Relaxed structures from a DFT study of CCHCC adsorbed on Al/Cu-terminated θ-CuAl2(101)

They can include metastable forms and reference structures, such as a clean host or a free molecule. Learned potentials proposed many of the starting structures, and made any amorphous part.

A slab (Al48C4Cu24H), relaxed in rev-vdW-DF2 with the first 30 atoms held:
77
Lattice="12.0884 0 0 -3.0221 11.6434 0 0 0 22.5" pbc="T T F"
Al 3.979 2.763 6
Al 10.023 2.763 6
Al 0.957 6.644 6
Al 7.001 6.644 6
Al -2.065 10.525 6
Al 3.979 10.525 6
Cu 0 1.254 6.348
Cu 6.044 1.254 6.348
Cu 3.022 5.135 6.348
Cu 9.066 5.135 6.348
Cu 0 9.016 6.348
Cu 6.044 9.016 6.348
Al 0.957 3.626 6.696
Al 7.001 3.626 6.696
Al 3.979 7.507 6.696
Al 10.023 7.507 6.696
Al 0.957 11.388 6.696
Al 7.001 11.388 6.696
Al 2.065 1.235 7.896
Al 8.11 1.235 7.896
Al -0.957 5.116 7.896
Al 5.088 5.116 7.896
Al 2.065 8.997 7.896
Al 8.11 8.997 7.896
Cu 3.022 3.607 8.244
Cu 9.066 3.607 8.244
Cu 0 7.488 8.244
Cu 6.044 7.488 8.244
Cu 3.022 11.369 8.244
Cu 9.066 11.369 8.244
Al 5.083 2.09 8.583
Al 11.112 2.07 8.581
Al 2.072 5.962 8.621
Al 8.094 5.961 8.591
Al -0.982 9.841 8.584
Al 5.084 9.856 8.581
Al 0.98 3.538 9.747
Al 4.004 7.486 9.733
Al 0.969 11.336 9.742
Al 7.006 3.564 9.787
Al 10.048 7.452 9.78
Al 7.015 11.339 9.75
Cu 3.023 2.044 10.135
Cu 9.048 2.036 10.149
Cu 3.01 9.812 10.133
Cu 0.009 5.92 10.161
Cu 6.018 5.932 10.17
Cu 9.038 9.793 10.151
Al 0.968 0.497 10.487
Al 7.01 0.492 10.482
Al 10.085 4.32 10.455
Al 4.002 4.384 10.531
Al 0.977 8.262 10.502
Al 6.968 8.274 10.481
Al 8.089 5.837 11.541
Al 5.045 1.975 11.638
Al 11.091 1.96 11.644
Al -0.966 9.806 11.579
Al 2.024 5.9 11.739
Al 5.021 9.76 11.692
Cu 3.054 0.428 12.02
Cu 9.071 0.414 12.03
Cu 0.094 4.241 12.007
Cu 3.002 8.231 12.022
Cu 6.066 4.26 12.119
Cu 9.084 8.268 12.063
Al -1.191 6.31 12.341
Al 4.687 6.554 12.313
Al 1.698 10.329 12.346
Al 7.699 10.325 12.328
Al 7.687 2.44 12.362
Al 1.679 2.459 12.364
C 9.137 6.55 13.146
C 5.995 5.797 13.554
C 7.061 6.128 14.149
C 8.407 6.413 14.34
H 8.858 6.431 15.338

A slab (Al48C4Cu24H), relaxed in rev-vdW-DF2 with the first 30 atoms held:
77
Lattice="12.0884 0 0 -3.0221 11.6434 0 0 0 22.5" pbc="T T F"
Al 3.979 2.763 6
Al 10.023 2.763 6
Al 0.957 6.644 6
Al 7.001 6.644 6
Al -2.065 10.525 6
Al 3.979 10.525 6
Cu 0 1.254 6.348
Cu 6.044 1.254 6.348
Cu 3.022 5.135 6.348
Cu 9.066 5.135 6.348
Cu 0 9.016 6.348
Cu 6.044 9.016 6.348
Al 0.957 3.626 6.696
Al 7.001 3.626 6.696
Al 3.979 7.507 6.696
Al 10.023 7.507 6.696
Al 0.957 11.388 6.696
Al 7.001 11.388 6.696
Al 2.065 1.235 7.896
Al 8.11 1.235 7.896
Al -0.957 5.116 7.896
Al 5.088 5.116 7.896
Al 2.065 8.997 7.896
Al 8.11 8.997 7.896
Cu 3.022 3.607 8.244
Cu 9.066 3.607 8.244
Cu 0 7.488 8.244
Cu 6.044 7.488 8.244
Cu 3.022 11.369 8.244
Cu 9.066 11.369 8.244
Al 5.041 2.079 8.554
Al 11.136 2.091 8.578
Al 2.066 5.957 8.603
Al 8.098 5.964 8.585
Al 5.084 9.845 8.581
Al -0.98 9.853 8.588
Al 6.967 3.53 9.659
Al 6.997 11.366 9.735
Al 0.976 3.56 9.779
Al 3.994 7.444 9.768
Al 10.048 7.446 9.785
Al 0.997 11.339 9.76
Cu 3.015 2.045 10.121
Cu 9.052 2.049 10.117
Cu 3.052 9.792 10.143
Cu 0.006 5.929 10.169
Cu 6.079 5.94 10.177
Cu 9.03 9.809 10.168
Al 10.162 4.265 10.44
Al 0.964 0.542 10.482
Al 7.022 0.518 10.485
Al 3.957 4.42 10.499
Al 0.993 8.244 10.505
Al 6.989 8.278 10.483
Al 5.028 2.002 11.627
Al 8.072 5.43 11.585
Al -0.904 9.893 11.552
Al 11.101 1.945 11.713
Al 2.069 5.857 11.713
Cu 3.095 0.46 12.027
Cu 9.041 0.521 12.029
Cu 5.951 4.278 11.984
Cu 3.002 8.143 12.044
Al 4.784 9.95 12.018
Cu 0.073 4.255 12.06
Cu 9.346 8.346 12.062
Al 7.681 2.575 12.303
Al 7.658 10.392 12.272
Al 1.726 2.514 12.356
Al -1.396 6.155 12.373
Al 5.079 6.76 12.362
C 6.363 8.786 12.39
Al 1.732 10.308 12.372
C 8.899 6.625 13.136
C 7.823 7.214 13.511
C 6.551 7.799 13.518
H 6.081 7.995 14.49

A slab (Al48C4Cu24H), relaxed in rev-vdW-DF2 with the first 30 atoms held:
77
Lattice="12.0884 0 0 -3.0221 11.6434 0 0 0 22.5" pbc="T T F"
Al 3.979 2.763 6
Al 10.023 2.763 6
Al 0.957 6.644 6
Al 7.001 6.644 6
Al -2.065 10.525 6
Al 3.979 10.525 6
Cu 0 1.254 6.348
Cu 6.044 1.254 6.348
Cu 3.022 5.135 6.348
Cu 9.066 5.135 6.348
Cu 0 9.016 6.348
Cu 6.044 9.016 6.348
Al 0.957 3.626 6.696
Al 7.001 3.626 6.696
Al 3.979 7.507 6.696
Al 10.023 7.507 6.696
Al 0.957 11.388 6.696
Al 7.001 11.388 6.696
Al 2.065 1.235 7.896
Al 8.11 1.235 7.896
Al -0.957 5.116 7.896
Al 5.088 5.116 7.896
Al 2.065 8.997 7.896
Al 8.11 8.997 7.896
Cu 3.022 3.607 8.244
Cu 9.066 3.607 8.244
Cu 0 7.488 8.244
Cu 6.044 7.488 8.244
Cu 3.022 11.369 8.244
Cu 9.066 11.369 8.244
Al 5.07 2.093 8.577
Al 11.127 2.107 8.571
Al 8.081 5.948 8.573
Al 2.073 5.969 8.625
Al -1.004 9.826 8.63
Al 5.063 9.849 8.58
Al 7.012 3.561 9.729
Al 0.945 11.351 9.724
Al 7 11.359 9.738
Al 0.977 3.552 9.755
Al 10.02 7.422 9.754
Al 3.999 7.471 9.782
Cu 3.028 2.03 10.139
Cu 9.069 2.065 10.113
Cu -0.021 5.922 10.15
Cu 6.038 5.901 10.143
Cu 2.977 9.829 10.141
Cu 8.987 9.794 10.2
Al 0.995 0.498 10.504
Al 6.968 0.607 10.467
Al 4.008 4.337 10.491
Al 10.09 4.339 10.475
Al 0.854 8.311 10.501
Al 7.027 8.156 10.553
Al 8.101 5.745 11.639
Al 2.043 5.796 11.632
Al 4.925 10.057 11.638
Al 5.012 1.995 11.737
Al 11.141 1.993 11.652
Al -1.006 9.828 11.739
Cu 2.83 8.088 11.95
Cu 9.138 0.553 12.013
Cu 0.045 4.284 12.036
Cu 6.056 4.286 12.022
Cu 9.174 8.137 12.042
Cu 3.049 0.436 12.059
Al 1.724 2.543 12.341
Al 7.747 2.58 12.341
Al 4.813 6.442 12.29
Al -1.359 6.309 12.375
C 6.32 8.772 12.361
Al 7.657 10.305 12.358
Al 1.901 10.604 12.361
C 5.515 8.108 13.447
C 3.303 9.623 13.397
C 4.28 8.837 13.61
H 6.031 7.798 14.368

A slab (Al48C4Cu24H), relaxed in rev-vdW-DF2 with the first 30 atoms held:
77
Lattice="12.0884 0 0 -3.0221 11.6434 0 0 0 22.5" pbc="T T F"
Al 3.979 2.763 6
Al 10.023 2.763 6
Al 0.957 6.644 6
Al 7.001 6.644 6
Al -2.065 10.525 6
Al 3.979 10.525 6
Cu 0 1.254 6.348
Cu 6.044 1.254 6.348
Cu 3.022 5.135 6.348
Cu 9.066 5.135 6.348
Cu 0 9.016 6.348
Cu 6.044 9.016 6.348
Al 0.957 3.626 6.696
Al 7.001 3.626 6.696
Al 3.979 7.507 6.696
Al 10.023 7.507 6.696
Al 0.957 11.388 6.696
Al 7.001 11.388 6.696
Al 2.065 1.235 7.896
Al 8.11 1.235 7.896
Al -0.957 5.116 7.896
Al 5.088 5.116 7.896
Al 2.065 8.997 7.896
Al 8.11 8.997 7.896
Cu 3.022 3.607 8.244
Cu 9.066 3.607 8.244
Cu 0 7.488 8.244
Cu 6.044 7.488 8.244
Cu 3.022 11.369 8.244
Cu 9.066 11.369 8.244
Al 5.075 2.08 8.582
Al 11.111 2.069 8.58
Al 2.011 5.956 8.631
Al 8.101 5.975 8.601
Al 5.067 9.839 8.572
Al -0.954 9.868 8.563
Al 6.985 3.565 9.734
Al 7.022 11.311 9.713
Al 0.958 3.554 9.769
Al 3.993 7.448 9.784
Al 10.034 7.481 9.767
Al 0.976 11.33 9.751
Cu 9.055 2.006 10.14
Cu 3.01 2.057 10.136
Cu 3.025 9.788 10.136
Cu 9.095 9.843 10.111
Cu -0.123 5.903 10.229
Cu 6.058 5.953 10.168
Al 7.033 8.374 10.394
Al 7.052 0.42 10.463
Al 0.993 0.515 10.472
Al 3.922 4.445 10.482
Al 0.985 8.258 10.497
Al 9.958 4.285 10.622
Al 5.055 1.937 11.592
Al -0.914 9.831 11.604
Al 11.11 1.922 11.651
Al 2.009 5.935 11.713
Al 5.032 9.7 11.706
Cu 9.124 0.328 11.994
Cu 3.068 0.451 12.029
Cu 5.881 4.245 11.953
Cu 9.243 8.358 12.027
Cu 0.091 4.284 12.052
Al 7.735 6.48 12.106
Cu 3.011 8.23 12.06
Al 7.729 2.311 12.306
Al 1.715 10.341 12.347
Al 1.668 2.47 12.38
C 9.004 4.882 12.354
Al -1.584 6.285 12.44
Al 7.786 10.294 12.352
Al 4.72 6.662 12.591
C 8.088 4.142 13.085
C 6.31 5.856 13.354
C 6.868 4.63 13.772
H 6.396 3.948 14.496

A slab (Al48C4Cu24H), relaxed in rev-vdW-DF2 with the first 30 atoms held:
77
Lattice="12.0884 0 0 -3.0221 11.6434 0 0 0 22.5" pbc="T T F"
Al 3.979 2.763 6
Al 10.023 2.763 6
Al 0.957 6.644 6
Al 7.001 6.644 6
Al -2.065 10.525 6
Al 3.979 10.525 6
Cu 0 1.254 6.348
Cu 6.044 1.254 6.348
Cu 3.022 5.135 6.348
Cu 9.066 5.135 6.348
Cu 0 9.016 6.348
Cu 6.044 9.016 6.348
Al 0.957 3.626 6.696
Al 7.001 3.626 6.696
Al 3.979 7.507 6.696
Al 10.023 7.507 6.696
Al 0.957 11.388 6.696
Al 7.001 11.388 6.696
Al 2.065 1.235 7.896
Al 8.11 1.235 7.896
Al -0.957 5.116 7.896
Al 5.088 5.116 7.896
Al 2.065 8.997 7.896
Al 8.11 8.997 7.896
Cu 3.022 3.607 8.244
Cu 9.066 3.607 8.244
Cu 0 7.488 8.244
Cu 6.044 7.488 8.244
Cu 3.022 11.369 8.244
Cu 9.066 11.369 8.244
Al 5.065 2.116 8.553
Al 11.133 2.092 8.593
Al 2.068 5.979 8.578
Al 8.082 5.975 8.565
Al -0.986 9.819 8.575
Al 5.074 9.84 8.624
Al 10.001 7.441 9.709
Al 0.97 11.313 9.665
Al 0.948 3.59 9.766
Al 7.037 3.576 9.753
Al 3.983 7.451 9.769
Al 7.022 11.318 9.791
Cu -0.006 5.94 10.12
Cu 6.036 5.931 10.114
Cu 9.089 9.79 10.132
Cu 9.121 2.044 10.168
Cu 2.973 2.101 10.184
Cu 2.989 9.807 10.191
Al 1.011 0.492 10.477
Al 7.04 0.471 10.519
Al 3.96 4.449 10.498
Al 10.017 4.439 10.478
Al 0.929 8.25 10.499
Al 6.95 8.325 10.513
Al 5.168 2.161 11.47
Al 2.009 5.878 11.713
Al 8.046 5.932 11.653
Al 5.059 9.768 11.731
Al -1.098 9.508 11.839
Cu 3.417 0.465 11.857
Al 10.995 2.143 11.939
Cu 9.07 0.403 12.041
Cu -0.079 4.43 12.032
Cu 6.126 4.362 12.024
Cu 3.094 8.134 12.041
Cu 8.928 8.226 12.048
Al -1.371 6.545 12.3
Al 8.187 10.728 12.344
C 0.33 0.726 12.428
Al 7.77 2.545 12.365
Al 1.756 2.941 12.436
Al 4.773 6.43 12.351
Al 1.558 9.843 12.657
C 1.447 1.107 13.212
C -0.18 10.658 13.16
C 2.513 0.283 13.727
H 3.183 0.755 14.459
